Sc5Rh6Ga (Immm), (001) surface, 20.0 Å film by MACE-MPA-0 (machine-learned potential) -> surface energy 1.61 J/m²
IrZnIn₂(0001) surface (P6₃/mmc), film thickness 8.6 Å by r²SCAN -> surface energy 0.97 J/m²
Ca₂Au₃Al₄Si₂(110) surface (Cmmm), film thickness 12.2 Å by MACE-MPA-0 (machine-learned potential) -> surface energy 0.94 J/m²
Nb₆Cu₇(10-11) surface (R-3m), film thickness 12.6 Å by r²SCAN+SOC (remark: doubtful: it includes the strain energy of another functional's geometry) -> surface energy 2.30 J/m²
Fe3CoNi6 (P21/m), (010) surface, 8.0 Å film by PET-OMat-S (machine-learned potential) -> surface energy 2.06 J/m²
Pt₇Ag₄(001) surface (C2/m), film thickness 13.4 Å by EAM (force field) -> surface energy 2.47 J/m²
KTlCl₂(110) surface (Fm-3m), film thickness 10.6 Å by HSE -> surface energy 0.15 J/m²
V₃C₂(0001) surface (R-3c), film thickness 9.1 Å by rMS-RPBEl (remark: doubtful: it includes the strain energy of another functional's geometry) -> surface energy 3.42 J/m²
CoNiCu₂(11-20) surface (R-3m), film thickness 4.9 Å by optB88-vdW (remark: doubtful: it includes the strain energy of another functional's geometry) -> surface energy 2.39 J/m²
Pd₄CuSn(010) surface (C2/m), film thickness 12.9 Å by GGA-PBEsol -> surface energy 1.70 J/m²
Ca₅PdAu₄(110) surface (P4/mmm), film thickness 10.0 Å by r²SCAN -> surface energy 0.72 J/m²
Ta3W3Mo (R3m), (11-20) surface, 11.3 Å film by MACE-MPA-0 (machine-learned potential) -> surface energy 2.94 J/m²
CuIrS₂(11-20) surface (R-3m), film thickness 7.1 Å by rev-vdW-DF2 (remark: doubtful: it includes the strain energy of another functional's geometry) -> surface energy 1.15 J/m²
InNiO3 (Pnma), (001) surface, 7.6 Å film by r²SCAN -> surface energy 1.49 J/m²
VPd₂Cu(110) surface (P4/mmm), film thickness 9.6 Å by DFT-LDA (remark: doubtful: it includes the strain energy of another functional's geometry) -> surface energy 2.24 J/m²
RuIrCo₃(010) surface (Imm2), film thickness 3.5 Å by vdW-DF-cx (remark: doubtful: it includes the strain energy of another functional's geometry) -> surface energy 3.38 J/m²
trinickel boride(110) surface (I-4), film thickness 11.8 Å by GGA-PBEsol -> surface energy 2.34 J/m²
Mg₂CdZnSe₄(11-20) surface (P3m1), film thickness 10.4 Å by r²SCAN -> surface energy 0.40 J/m²
MgZrZn2 (Fm-3m), (110) surface, 20.7 Å film by r²SCAN+D3(BJ) -> surface energy 1.58 J/m²
Au₈Al(101) surface (I4/mmm), film thickness 7.2 Å by EAM (force field) -> surface energy 1.09 J/m²
NaH3ZnO3 (P42bc), (110) surface, 7.6 Å film by MS-PBEl (remark: doubtful: it includes the strain energy of another functional's geometry) -> surface energy 0.53 J/m²
Rb₂AgCoCl₆(10-10) surface (P-3m1), film thickness 17.8 Å by GGA-PBEsol -> surface energy 0.11 J/m²
Cu₂NiAsS₄(100) surface (I-42m), film thickness 13.0 Å by MACE-MPA-0 (machine-learned potential) -> surface energy 0.43 J/m²
CaZnSn(110) surface (F-43m), film thickness 7.0 Å by r²SCAN -> surface energy 0.85 J/m²